First-principles data

DFT-r2SCAN gives amorphous silicon oxynitride (SiO₁.₁₂₈N₀.₅₈₁) (remark: a learned potential made the glass) a static relative permittivity of 5.02.